First-principles data

| compound | space group | case | method | remark | result |
|---|---|---|---|---|---|
| ZrSi2 | Cmcm | 0.2 at.% excess Si | r2SCAN + transition-state theory with r2SCAN vibrations | this method missed its lab check on diffusion in compounds; a lower path may exist | E_a of Zr net-transport diffusivity (not tracer) at 300 °C, ∥ c 4.15 eV; log10 D_Zr (cm²/s) at 100 °C, ∥ c, net transport, not tracer -56.6; log10 D_Zr (cm²/s) at 300 °C, ∥ c, net transport, not tracer -37.0; log10 D_Zr (cm²/s) at 400 °C, ∥ c, net transport, not tracer -31.6; D_0 of Zr for net transport (not tracer), ∥ c 0.3 cm²/s; activation volume of the non-tracer, net-transport diffusivity of Zr in the [001] direction 1.14 atomic volumes |
| a-In-Sb-O with an In:Sb atomic ratio of 5:1 | - | - | r²SCAN | a learned potential made the glass; not checked against measurements; sensitive to soft modes | ionic part of the static dielectric constant 12.4 |
| Al(CH₃)₃Cl* dissociation into Al(CH₃)₂Cl* and CH₃* on the Al-terminated θ-CuAl₂(001) surface | - | - | r2SCAN+rVV10//rev-vdW-DF2 | the same calculation in rev-vdW-DF2 missed its lab check; the saddle has no imaginary mode on a rigid slab; an earlier saddle may be higher | reaction barrier measured from the adsorbed reactant 0.36 eV |
| conversion of HF and SnH₃(SiH₃) to SiH₃F and SnH₄ in an aqueous medium | - | undissociated solutes at 1 mol L⁻¹ in pure water, no explicit solvent molecules | ωB97M-V/SMD//B3LYP-D4 | checked against only a few measurements; the continuum hydrates HF too weakly | free energy of reaction ΔG_r (T = 25 °C) -91.5 kJ/mol; change in electronic energy on reaction -84.6 kJ/mol |
| organosilicate glass (SiCOH) with one methyl group to three Si (modelled as Si30C10O55H30) | - | reaction Si-O + H2 → Si-H + H-O of one molecule with one Si-O bond, at one 1.63 Å bond picked for a low product, with the attacked Si bonded to 3 O and 1 C, and the leaving O to 2 Si at an angle of 145° to the bond | r2SCAN on r2SCAN+rVV10 geometries | not checked against measurements; the glass is a bond-switching model | energy of the molecular precursor state relative to the gas-phase molecule plus the empty glass 0.03 eV |
| CH₃Cl on Cu(111) | - | - | rev-vdW-DF2 | - | shortest adsorbate-to-substrate Cl–Cu bond distance 2.62 Å; internal C-H bond length of the adsorbate 1.09 Å; internal C-Cl bond length of the adsorbate 1.81 Å |
| acetylacetone (enol) adsorbed on bare Si0.5Ge0.5(100), with buckled dimers (p(2×2)) | - | adsorbed without dissociation, 0.82/nm² | r2SCAN+rVV10 | this method missed its lab check; one random arrangement of the alloy | adsorbate binding energy E_b (more negative = stronger binding) -2.03 eV |
| clean TiN(100) | - | reaction Ru(dmbd)(CO)3 → Ru(CO)3* + dmbd* (Ru(dmbd)(CO)3 = tricarbonyl(2,3-dimethylbutadiene)ruthenium) at a full inhibitor layer of ethanol (bound by EtOH → C2H5O* + ½ H2; 6.7 per nm²), less one molecule per cell,, surface cell area 1.78 nm² | r2SCAN+rVV10 | not checked against measurements | reaction energy to the adsorbed products, relative to the separated reactants 1.60 eV |
| amorphous SiO₂ with 4.1 OH per 100 Å² of surface | - | reaction O-[C3H9Si]* + Ru(EtCp)2 → O-Ru(EtCp)* + [C3H9Si]EtCp (Ru(EtCp)2 = bis(ethylcyclopentadienyl)ruthenium) at a full inhibitor layer of (diethylamino)trimethylsilane (bound by SiMe3(NEt2) + H* → SiC3H9* + C4H11N; 2.8 per nm²), less one molecule per cell,, surface cell area 1.45 nm², p = 10 Pa | transition-state theory on rev-vdW-DF2//r2SCAN+rVV10 | not checked against measurements; a higher saddle may lie on the way; from a constrained structure, not a true saddle; one patch of a glass that a learned potential made; the slab has a lower form; with estimated vibrations | log10(net TOF / s⁻¹) at 150 °C, without competing reactions -43.0; log10(net TOF / s⁻¹) at 250 °C, without competing reactions -35.4; log10(net TOF / s⁻¹) at 350 °C, without competing reactions -30.2 |
| clean silicon (001) 2×1 surface with one tin atom just beneath the site | - | reaction SiH4(g) → SiH3* + H* (dissociative adsorption) at the two atoms of one dimer (bare Si and bare Si), 2.36 nm² supercell | transition-state theory on r2SCAN+rVV10 | this method missed its lab check on barriers | log10(k/s⁻¹) from the adsorbed state at 800 °C 11.0; log10(k/s⁻¹) from the adsorbed state at 1000 °C 11.2 |
| zinc-blende AlP | - | W on the Al site (W_Al), q = +1, S = 2/2, without phonon–carrier scattering, n_def = 1×10²⁰ cm⁻³ | r2SCAN + T-matrix and Boltzmann transport | this method missed its lab check on dopants that give free carriers; the defect's scattering is probably a little low; leaves out scattering by the defect's spin or reorientation | κ_L (300 K, defect IFC perturbation only) 85.5 W/m-K |
| wet-etch step in which NH₃ in water breaks the Si-O bond of the SiO₂ cluster model Si(OSiH₃)₂(OH)-OSiH₃ | - | with 3 extra explicit water molecules and 1 M etchant, via an associative route | ωB97M-V/SMD//B3LYP-D4 | this method missed its lab check | ΔE_elec of the reactant complex vs. separated reactants -54.1 kJ/mol; electronic energy ΔE of the first TS (formation of the silicon-nitrogen bond) with the isolated reactants as zero -14.6 kJ/mol; electronic energy ΔE of the first intermediate (an adduct) with the separated reactants as zero -42.2 kJ/mol; relative electronic energy of TS2 (Si–O bond forming, separated reactants = 0) -7.6 kJ/mol; INT2 (adduct) electronic energy relative to infinitely separated reactants -16.8 kJ/mol; electronic energy of TS3 (2 H transfers) relative to the separated reactants 24.2 kJ/mol |
| uncovered (110) face of molybdenum | - | Br atom (bonded to H, and to 2 Mo of the surface) of intact adsorbed HBr, adsorbate coverage of 0.89 per nm² | RPBE ΔSCF on r2SCAN+rVV10 geometries | not checked against measurements; at best metastable, as a reacted form is lower | ΔBE(Br 3d5/2) vs. Br bonded to H in HBr(g) (adsorbate-free surface work function Φ added) -1.94 eV |
| (110) NiAl with 6.5 Cl nm⁻² on its terrace | - | etch step *NiCl + *Cl → NiCl2(g) (the Ni is an adatom, and takes Cl from the terrace), 0.92 nm² supercell | r2SCAN+rVV10 | not checked against measurements; a structure isn't fully relaxed | ΔE_rxn before desorption of the products 0.11 eV; E(adsorbed product, lowest form found) − E(reactant state) -0.20 eV |
| gas-phase reaction GeH3(NHtBu) → GeH2 + tBuNH2 | - | - | transition-state theory on ωB97M-V//PBE0-D3(BJ) | not checked against measurements | decadic logarithm of k∞ in s⁻¹ at a temperature of 200 °C -12.0; decadic logarithm of k∞ in s⁻¹ at a temperature of 300 °C -7.5; decadic logarithm of k∞ in s⁻¹ at a temperature of 400 °C -4.4 |
| perovskite NdLuO3 | - | stress-free, space group Pnma, pseudocubic axes a ≤ b ≤ c | PBEsol on r2SCAN+rVV10 geometries | not checked against measurements | mean O Born charge Z* parallel to a -2.67 e; average Z*_bb(O) -2.67 e; mean Born effective charge Z*_cc of O -2.43 e |
| w-AlN:B with B at 16.7% of cation sites | - | (0001) epitaxial film, +1% biaxial strain, alloy modeled by one Al₄₀B₈N₄₈ SQS | r²SCAN | the same calculation in r2SCAN+rVV10 missed its lab check | ε∞ (E ⊥ c) 4.35; extraordinary component of the high-frequency dielectric tensor, E ∥ c 4.49 |
| MnP-type NiSi(010) / 4 atomic planes of hcp Ti(0001) / MnP-type NiSi(010) junction | - | bottom/middle/top, surface cell ratio 1:4:1, ε_max = 3.4%, in-plane rotation of close-packed rows between adjacent crystals 13° (lower interface), 13° (upper interface) | r2SCAN + Landauer transport | this method missed its lab check on sharp joins of pure metals; an idealized interface; a layer is distorted or partly rebuilt | specific resistance 5.54 fΩ m²; R̄ 76.4 %; conductance per area from the Landauer formula 0.1378 ×10¹⁵ S/m² |
| gaseous V(NMe2)3 | - | name: tris(dimethylamido)vanadium | ωB97X-D3(BJ) | - | zero-point vibrational energy (ZPVE) 6.689 eV |
| AlN(0001) with 75% NH₂ and 25% NH₃ on the top-layer Al sites | - | Al atom (bonded to 2 C and Cl, and to N of the surface) of intact adsorbed AlMe2Cl, adsorbate coverage of 1.00 per nm² | HSE06 ΔSCF on r2SCAN+rVV10 geometries | its lab check passed, but had no case like this; the slab has an unscreened polarization field; the slab's own field lowers the top's lines by roughly 0.55 eV against the substrate's | Al 2p3/2 CLS relative to the substrate component -0.33 eV |
| gas-phase abstraction Ru(dmbd)(CO)3 + CH3 → Ru(CH3C(CH2)C(CH2)CH2)(CO)3 + CH4 | - | dmbd: 2,3-dimethylbutadiene | PW6B95-D3(BJ)//ωB97X-D3(BJ) | the same calculation in ωB97M-V missed its lab check on activation energies | enthalpic barrier at 298 K from infinitely separated reactants along the doublet reaction path 32.1 kJ/mol |
| gaseous Mo(NtBu)(NMe2)⁺ | - | triplet, cation of: (tert-butylimido)(dimethylamido)molybdenum | ωB97M-V//ωB97X-D3(BJ) | the singlet is spin-contaminated, so the true gap may differ much; a ground state's spin is unsure | relative electronic energy of the singlet (triplet = 0) 0.26 eV |
| free pair of neutral iron and rhodium atoms | - | lowest-energy state found, with respect to the isolated atoms | scalar-relativistic CCSD(T) | not checked against measurements | interaction energy ΔE_int at 0.3 Å 7583.7 eV; interaction energy ΔE_int at 0.35 Å 5090.4 eV; interaction energy ΔE_int at 0.4 Å 3538.5 eV; interaction energy ΔE_int at 0.45 Å 2527.6 eV; interaction energy ΔE_int at 0.5 Å 1856.3 eV; interaction energy ΔE_int at 0.6 Å 1006.8 eV |
| H adatom on Cl-terminated Ge(111), each top Ge atom bearing one Cl | - | coverage 0.80 per nm², reacted: HCl (with Cl from the surface, unbound) | ωB97M-V//r2SCAN+rVV10 | not checked against measurements; other products may be lower | reactive adsorption energy from the gas (negative if exothermic) -1.16 eV |
| wurtzite AlN with Ga on 4.17% of the cation sites and La on 4.17% of the cation sites | - | stress-free, one quasi-random Al44Ga2La2N48 cell | PBEsol | not checked against measurements | unit-cell edge length a 3.151 Å; lattice constant c 5.047 Å |
| Si | - | As–N defect pair (As_Si–Nᵢ), charge 0, atom: Si with 3 Si at 2.35 to 2.37 Å and 1 As at 2.42 Å, 2.4 Å from the defect | r2SCAN ΔSCF | such values missed their lab check; one k-point can split like atoms by about 0.3 eV; the frozen core may make Si's shifts 10 to 20% too large | Si 2p binding energy shift with respect to the pristine bulk 0.36 eV; Si 2p initial-state CLS vs. defect-free bulk 0.41 eV; screening contribution to the Si 2p binding-energy shift with respect to the pristine crystal -0.05 eV |
| CdS | P6₃mc | (0001) I2 intrinsic stacking fault, 2% in-plane biaxial tension (strain) | HSE06 on r2SCAN geometries | not checked against measurements | planar fault energy 18.3 mJ/m² |
| ferromagnetic Ni(111) with one Ni atom at a depth of 4.0 Å replaced by O | - | O displaced from the lattice site after relaxation | RPBE on rescaled rev-vdW-DF2 geometries | the same calculation in rev-vdW-DF2 missed its lab check on pure metals | substitution energy with O referenced to gas-phase H₂O minus H₂ and Ni to ferromagnetic bulk Ni 3.35 eV |
| non-crystalline InGaZnO₄ | - | O atom (neighbours Ga at 1.82 Å (which has 3 O), Ga at 1.84 Å (4 O), Zn at 1.99 Å (4 O); 3.09 Å from the defect) at an O vacancy (charge +1; the missing O was bonded to 1 In, 1 Ga and 2 Zn; nearest metals Ga at 1.9 Å, Zn at 2.0 Å, In at 2.5 Å, Zn at 2.6 Å and Zn at 3.3 Å) | LAK on r2SCAN geometries | not checked against measurements; a learned potential made the glass; it may ionize in a larger cell; this form is never the stable one in HSE06 | isotropic hyperfine interaction constant of the ¹⁷O nucleus -39.8 MHz; principal ¹⁷O HFCC (smallest in magnitude) -32.7 MHz; principal ¹⁷O HFCC (middle in magnitude) -32.9 MHz; ¹⁷O hyperfine tensor eigenvalue of greatest magnitude -53.7 MHz |
| gas-phase reaction SnCl → Sn + Cl | - | - | r2SCAN-D4//PBE0-D3(BJ) | spin-orbit coupling is treated only roughly | reaction enthalpy for bond cleavage at 298 K 372.2 kJ/mol |
| amorphous 2:1:1 indium-gallium-zinc oxide | - | Zn atom (bonded to 4 O; 2.85 Å from the defect) at interstitial H (charge +1; as a hydroxyl; nearest metals Ga at 2.5 Å, Zn at 2.6 Å, In at 2.7 Å, Zn at 2.8 Å and In at 3.0 Å) | r²SCAN | not checked against measurements; a learned potential made the glass; includes a lasting rearrangement of the glass; without the cell's charged background, about 0.2 eV higher per unit of positive charge; with the core hole its sign may differ | initial-state Zn 1s binding energy relative to the average for zinc in the defect-free film -0.06 eV; initial-state ΔBE(Zn 1s) vs. the same atom without the defect 0.06 eV |
| WC | P6̄m2 | Na on the W site (Na_W) | optB86b-vdW on r2SCAN geometries | not checked against measurements; may not be converged with the cell's size | Na impurity formation energy, referenced to bulk Na and bulk W 6.39 eV |